Computed values

| compound | system | method | remark | result |
|---|---|---|---|---|
| hydroxylated α-cristobalite SiO$_{2}$(101) (4.9 OH/nm², single silanols) | etch step (*NH)(*O)2SiF + HF(g) + H2O(g) → (*NH)(*O)SiF2 + *OH + H2O(g) (HF breaking the Si-O back bond, with H2O as the proton's relay; NH in place of one of the site's O neighbours), computational cell spanning 1.63 nm² in the surface plane | HSE06-D3(BJ)//r²SCAN+rVV10 | - | calculated pre-reaction bandgap of the thin slab with surface states 6.91 eV; HOMO level of the slab before the etch step (E$_{vac}$ = 0) -8.25 eV; slab conduction band minimum (CBM) including surface states, relative to vacuum, before reaction -1.34 eV; calculated HOMO–LUMO gap of the thin slab after the step (including surface states, any gaseous product removed) 7.01 eV; highest occupied energy level of the slab relative to vacuum after the reaction step and removal of any gaseous product -8.43 eV; E$_{LUMO}$ of the reacted slab (E$_{vac}$ = 0, any gas product removed) -1.41 eV |
| chlorine-passivated Si(100)-2×1 surface with one chlorine atom on each dimer atom | etch step (*O)(*Si)(*SiCl)SiCl + Cl2(g) → (*O)(*Si)SiCl2 + *SiCl2 (Cl2 breaking the Si-Si dimer bond; O inserted in one of its back bonds), computational cell spanning 1.18 nm² in the surface plane | HSE06-D3(BJ)//r²SCAN+rVV10 | its k-points omit Γ, so the gap may be too wide; the molecule's second half may instead land elsewhere or escape | calculated electronic band gap of the product-adsorbed thin slab, with surface states included 2.12 eV |